Computed values

Within DD-RSH-CAM, a vacancy on the Se sublattice (V_{Se}) in orthorhombic RbAuSe (space group Cmcm, #63) is found to have a transition level above valence band (+1/0) of 0.40 eV, a transition level below conduction band (+1/0) of 3.08 eV, a transition level above valence band (0/-2) of 3.23 eV and a transition level below conduction band (0/-2) of 0.26 eV. monoclinic BaSr3Ir (space group P21, #4) was studied in r2SCAN+rVV10, where its formation energy equals -0.15 eV/atom.